Calculated properties

compound  space group  theory  electronic density of states near the Fermi level (within about 0.2 eV) [states/eV per atom]  Voigt–Reuss–Hill shear modulus [GPa]  Hill Young's modulus EH [GPa]  Poisson's ratio (Hill)  polycrystalline longitudinal sound velocity [km s⁻¹]  transverse elastic wave velocity in the polycrystal [km s⁻¹]
W2V3  No. 69  PBEsol  0.987  89.24  238.6  0.337  5.435  2.698